{"formula": "CdLi₅", "sg": "P6̄2m, No. 189", "xc": "BEEF-vdW", "electronic density of states near the Fermi level (within about 0.2 eV) [states/eV per atom]": 0.422}
{"formula": "YHgPb", "sg": "P6₃mc, No. 186", "xc": "OFR2", "electronic density of states near the Fermi level (within about 0.2 eV) [states/eV per atom]": 0.363}
{"formula": "Hf₂TaSe₆", "sg": "C2/m, No. 12", "xc": "LDA", "electronic density of states near the Fermi level (within about 0.2 eV) [states/eV per atom]": 0.328}
{"formula": "Bi₃S₄", "sg": "R3̄m, No. 166", "case": "(0001) biaxial strain, ε∥ = +1.6%, ε⊥ = 0", "xc": "HSE06+D3(BJ)", "electronic density of states near the Fermi level (within about 0.2 eV) [states/eV per atom]": 0.293, "strain energy per atom [meV/atom]": 5.874, "average in-plane stress (σxx + σyy)/2 (tensile > 0) [GPa]": 2.251}
{"formula": "Ta₃Co₅", "sg": "Cmmm, No. 65", "case": "at a pressure of 4 GPa", "xc": "HSE06", "electronic density of states near the Fermi level (within about 0.2 eV) [states/eV per atom]": 0.338}
{"formula": "Cr3Cu", "sg": "P63/mmc", "xc": "r2SCAN", "electronic density of states near the Fermi level (within about 0.2 eV) [states/eV per atom]": 0.870}
{"formula": "V₄AuAlC₂", "sg": "P6̄m2, No. 187", "xc": "OFR2", "electronic density of states near the Fermi level (within about 0.2 eV) [states/eV per atom]": 0.512}
{"formula": "Sr₂IrPt₃In₄", "sg": "P4̄m2, No. 115", "case": "at a pressure of 6 GPa", "xc": "r²SCAN+D3(BJ)+SOC", "remark": "doubtful", "electronic density of states near the Fermi level (within about 0.2 eV) [states/eV per atom]": 0.488}
{"formula": "V₂W₅", "sg": "C2/m, No. 12", "xc": "mBEEF", "electronic density of states near the Fermi level (within about 0.2 eV) [states/eV per atom]": 0.436}
{"formula": "LiGe₂", "sg": "R3̄m, No. 166", "xc": "HSE06", "electronic density of states near the Fermi level (within about 0.2 eV) [states/eV per atom]": 0.279, "mean Fermi velocity ⟨vF⟩ [10⁵ m/s]": 8.906}
{"formula": "Au2InBi", "sg": "P4/mmm", "case": "-2.25% uniaxial strain along [100]", "xc": "HSEsol", "remark": "doubtful: the k-mesh, or the interpolation on it, may be too coarse", "electronic density of states near the Fermi level (within about 0.2 eV) [states/eV per atom]": 0.400, "mean Fermi velocity ⟨vF⟩ [10⁵ m/s]": 10.04, "strain energy per atom [meV/atom]": -2.208, "uniaxial tensile stress (negative in compression) [GPa]": 1.126}
{"formula": "A15 Cr3Rh", "sg": "Pm-3n", "case": "+1% biaxial strain in the (001) plane, other dimensions held", "xc": "HISS", "electronic density of states near the Fermi level (within about 0.2 eV) [states/eV per atom]": 0.742, "strain energy per atom [meV/atom]": 4.610, "average in-plane stress (σxx + σyy)/2 (tensile > 0) [GPa]": 5.891}